With PBEsol+U+SOC, we obtain for KMnOSe [P4/nmm, #129] (remark: not the ground state) a magnetization M of 1.00 μ_B/atom.
With r2SCAN meta-GGA, we obtain for Ru3Ir3Co [Cm, #8] (moments aligned in the same direction) a magnetization M of 0.29 μ_B/atom.
With DFT (PBEsol), we obtain for Mn2Pd4SiGe [Amm2, #38] (ferromagnetic (100) planes stacked antiferromagnetically) a magnetization M of 0.01 μ_B/atom.
Calculations on Fe2CoPt [P-6m2, #187] with DFT (PBEsol) yield a magnetization M of 1.82 μ_B/atom.
With OFR2, we obtain for manganese aluminum [P4/mmm, #123] (+3% strain along the [110] axis, no transverse cell relaxation) a magnetization M of 1.22 μ_B/atom.
Calculations on URuSb2 [P4/nmm] with HISS yield a magnetization M of 0.47 μ_B/atom.
With DFT (PBEsol), we obtain for Co5Cu3 [R-3m] a magnetization M of 1.05 μ_B/atom.
With AM05, we obtain for Ag2ReF6 [P-3m1, #164] a magnetization M of 0.33 μ_B/atom.
Calculations on Mn4Co3Pt [P4/mmm] with DFT (PBEsol) yield a magnetization M of 2.11 μ_B/atom.
Calculations on Mo2Ag3Co3 [Amm2, #38] with OFR2 (remark: doubtful) yield a magnetization M of 0.04 μ_B/atom.
With r2SCAN meta-GGA, we obtain for IrPd5Ni6 [Pmm2, #25] a magnetization M of 0.59 μ_B/atom.
With GAM, we obtain for PdRu6Sn4 [P3m1, #156] a magnetization M of 0.27 μ_B/atom.